DFT results

According to r2SCAN, a Zn atom (bonded to 4 O; 3.15 Å from the defect) at an O vacancy (charge 0; the missing O was bonded to 1 Ga and 2 Zn; nearest metals Ga at 1.5 Å, Zn at 1.7 Å, Zn at 2.2 Å, Zn at 3.1 Å and Zn at 3.2 Å) in amorphous 1:1:4 indium-gallium-zinc oxide (remark: not checked against measurements; a learned potential made the glass; with the core hole its sign may differ) has an initial-state Zn 1s core-level shift (CLS) from the mean Zn binding energy in the defect-free film of 0.18 eV and a Zn 1s BE shift (initial state only, same atom, defective minus pristine) of -0.01 eV. According to r2SCAN with semicore states, an O atom (bonded to 1 In, 1 Ga and 2 Zn at 1.92 to 2.25 Å) in amorphous In-Ga-Zn oxide (In:Ga:Zn = 1:3:6) (defect-free, quenched sample 6) (remark: such values missed their lab check; a learned potential made the glass; the sign means little, as η is near 1) has a ¹⁷O NMR quadrupolar coupling parameter C_Q of -2.39 MHz.